DFT results

* wurtzite zinc monoxide (P6₃mc, hexagonal), Cu_Zn center, charge +1, spin 1, about C1 symmetry, nucleus: Cu with 4 O at 1.88 to 1.91 Å, part of the defect and with the most spin: PBEsol on HSE06 geometries (remark: transition-metal guests' couplings missed their lab check; the orbital term is left out, and may be large) b(⁶³Cu) in A∥ = a + 2b -37.1 MHz